Simulation summary

AgCuVO₄ (space group I4̄) | r²SCAN+U | V–O nearest-neighbor distance: 1.72 Å | Cu–O nearest-neighbor distance: 1.93 Å | Ag–O nearest-neighbor distance: 2.35 Å
Zr₅Zn₂Sb (space group I4/mcm) | r2SCAN | smallest zinc–zinc separation d_min: 2.64 Å | Zr–Zn nearest-neighbor distance: 2.85 Å | Zr–Sb nearest-neighbor distance: 3.01 Å
Mg3Pd2Au3 (space group Pmmm) | r2SCAN | Mg–Pd nearest-neighbor distance: 2.77 Å | Mg–Au nearest-neighbor distance: 2.78 Å | smallest gold–gold separation d_min: 2.87 Å
AmSe₂Cl₂ (space group C2/m) | r²SCAN+rVV10 | smallest selenium–selenium separation d_min: 2.25 Å | Am–Cl nearest-neighbor distance: 2.70 Å
Cs2AmBr6 (space group P-3m1) | r²SCAN+rVV10 | Am–Br nearest-neighbor distance: 2.76 Å | Cs–Br nearest-neighbor distance: 3.82 Å
Sr6ZnIn5 (space group Cmmm) | r2SCAN | Sr–Zn nearest-neighbor distance: 3.44 Å | Sr–In nearest-neighbor distance: 3.46 Å
La₈RhIn₂ (space group C2/m) | r2SCAN | La–Rh nearest-neighbor distance: 2.73 Å | smallest lanthanum–lanthanum separation d_min: 3.12 Å | La–In nearest-neighbor distance: 3.41 Å
KZnSbTe₃ (space group P2₁/m) | r²SCAN+rVV10 | Zn–Te nearest-neighbor distance: 2.64 Å | Sb–Te nearest-neighbor distance: 2.87 Å | K–Te nearest-neighbor distance: 3.55 Å